zircon-type hafnium silicate (110) covered by monoclinic gallium oxide (100)
functional: r²SCAN+rVV10 with HSE06 band edges
valence band lineup (Ga2O3 measured from HfSiO4): 1.36 eV
conduction band lineup (Ga2O3 measured from HfSiO4): -1.76 eV
experimental value: the interface of HfSiO4 with Ga2O3: valence band offset 0.02 eV (Ga2O3's edge is the higher, single crystal, HfSiO4 by ALD, XPS Kraut method), conduction band offset 2.38 eV (HfSiO4's edge is the higher, ALD-deposited HfSiO4 film, from valence offset and gaps, XPS)

cubic holmium monotelluride (100) on tetragonal digallium pentatelluride (121)
functional: r²SCAN+rVV10
remark: this method failed a lab check: work of separation
separation work: 1.11 J/m2